{"compound": "orthorhombic AlWO₄", "space_group": "Cmmm", "system": "Si(O) center (next to 1 Al and 2 W), 25% Si", "method": "PBEsol", "density of states within about 0.4 eV of the Fermi energy [states/eV per atom]": 0.332}
{"compound": "triclinic NbHf₂Se₃Te₃", "space_group": "P1", "method": "rev-vdW-DF2", "density of states within about 0.4 eV of the Fermi energy [states/eV per atom]": 0.439}